Computed values

| Formula | Case | Method | Remark | Work function (WF) [eV] |
|---|---|---|---|---|
| clean (10-10) surface of ruthenium | inhibitor layer of butanethiol (bound by BuSH → C4H9S* + ½ H2), 0.92 nm² supercell, coverage of 1.1 molecules/nm² | r2SCAN+rVV10 | its electronic state is in doubt | 4.05 |
| bare TiN(100) | full inhibitor layer of acetone (bound by acetone → C3H5O* + ½ H2), 1.78 nm² cell, 3.4 molecules per nm² | r2SCAN+rVV10 | - | 3.29 |